Computed values

Q: What does DFT-r2SCAN give for Ca2RhO5 [Pna21]?
A: The density is 4.45 g/cm³, the energy above competing phases is 104 meV/atom and the cohesive energy is 4.90 eV/atom.

Task: estimate the DFT-r2SCAN result for TlRuO<sub>4</sub> [P2].
Answer: formation energy -0.9 eV per atom

Task: estimate the DFT-r2SCAN result for LaMn2Ni3 [Cmmm].
Answer: calculated band gap 0.0 eV

Task: estimate the r²SCAN+rVV10 result for YBiCoS<sub>5</sub> [Pmc2<sub>1</sub>].
Answer: density 5.63 g/cm³, energy above competing phases 156 meV/atom, cohesive energy 4.34 eV/atom and states at Fermi level 0.33 per eV per atom

Q: What does r²SCAN+U give for Ni<sub>2</sub>Ga<sub>2</sub>O<sub>5</sub> [P2]?
A: The formation energy is -1.8 eV per atom.

Task: estimate the r²SCAN+rVV10 result for La2WO5(O2) [P3].
Answer: formation energy -2.9 eV per atom

Task: estimate the r²SCAN+U result for Gd<sub>2</sub>NiMnO<sub>6</sub> [P2<sub>1</sub>/c].
Answer: calculated least direct gap 2.33 eV

Task: estimate the r²SCAN+U result for nickel stannate (NiSnO<sub>3</sub>) [R3c].
Answer: formation energy -1.7 eV per atom

Q: What does DFT-r2SCAN give for SrScRhS4 [Pnma]?
A: The volume is 20 Å³ per atom.

Q: What does r²SCAN+U+rVV10 give for TiN2O6 [P1]?
A: The density is 2.37 g/cm³ and the energy above competing phases is 33 meV/atom.

Task: estimate the DFT-r2SCAN result for PuCuHg [P-62m].
Answer: density 13.13 g/cm³, energy above competing phases 64 meV/atom, cohesive energy 2.72 eV/atom and states at Fermi level 0.77 per eV per atom

Q: What does DFT-r2SCAN give for the (101) surface of Mn<sub>2</sub>Fe<sub>5</sub>GaN<sub>8</sub> [Cmm2]?
A: The surface energy is 1.4 J/m².

Q: What does DFT-r2SCAN give for MgNiFeRuO<sub>6</sub> [R3]?
A: The formation energy is -1.6 eV per atom.

Q: What does DFT-r2SCAN give for TiMo<sub>3</sub> [Fm-3m]?
A: The volume is 16 Å³ per atom.

Task: estimate the DFT-r2SCAN result for WOs [Pm-3m].
Answer: formation energy 0.5 eV per atom

Q: What does DFT-r2SCAN give for BaHfSe<sub>3</sub> [Pnma]?
A: The electronic permittivity by r2SCAN is 7.53.

Q: What does DFT-r2SCAN give for PdSi<sub>3</sub> [I-4m2]?
A: The formation energy is -0.2 eV per atom.

Q: What does r²SCAN+rVV10 give for Y<sub>2</sub>VTe<sub>5</sub> [P-1]?
A: The formation energy is -1.1 eV per atom.

Task: estimate the r²SCAN+U result for V3(PO4)2 [Cmce].
Answer: gain of a spin spiral over the lowest collinear order 4.9 meV per magnetic atom, twist of the spin spiral 273 ° per nm and period of the spin spiral 13 Å

Task: estimate the r²SCAN+U result for Fe<sub>3</sub>CrMo<sub>2</sub>O<sub>12</sub> [P-1].
Answer: bulk modulus 118 GPa

Task: estimate the r²SCAN+rVV10 result for BaSrPb<sub>2</sub>Sn<sub>2</sub> [P2/m].
Answer: bulk modulus 37 GPa

Q: What does DFT-r2SCAN give for CeCuSe<sub>2</sub> [P2<sub>1</sub>/c] (remark: the magnetic order is undecided)?
A: The largest atomic moment is 1.00 μB, the magnetisation is 0.13 T and the lead of parallel spins over the best other order is 0.0 meV per magnetic atom.

Q: What does DFT-r2SCAN give for the (110) surface of PdTiO<sub>4</sub> [P2/c]?
A: The ionization potential is 7.0 eV.

Task: estimate the r²SCAN+rVV10 result for HgBeO<sub>2</sub> [Immm].
Answer: net magnetic moment 0.0 μB per atom

Task: estimate the r²SCAN+rVV10 result for CuHgPCl [P21/c].
Answer: volume 20 Å³ per atom

Q: What does DFT-r2SCAN give for FeRhPd<sub>6</sub> [Fm-3m]?
A: The formation energy is 0.0 eV per atom.

Q: What does r²SCAN+U give for NiOsO4 [I41md]?
A: The largest atomic moment is 1.57 μB, the magnetisation is 0.01 T and the size of the spin polarisation at Fermi level is 21 %.

Task: estimate the DFT-r2SCAN result for CaPd<sub>5</sub>C<sub>3</sub> [P4/mmm].
Answer: formation energy 0.1 eV per atom

Task: estimate the r²SCAN+rVV10 result for Li3LaAs2 [P-3m1].
Answer: energy to give off solid As 3.34 eV per As atom

Q: What does DFT-PBEsol give for Ti<sub>2</sub>AuIn [I4/mmm]?
A: The volume is 17 Å³ per atom.

Task: estimate the DFT-r2SCAN result for Ca<sub>2</sub>CuNiN<sub>2</sub> [P4<sub>2</sub>/mnm].
Answer: volume 15 Å³ per atom

Task: estimate the DFT-r2SCAN result for the (0001) surface of LiBeP [P6<sub>3</sub>/mmc].
Answer: surface energy 0.5 J/m²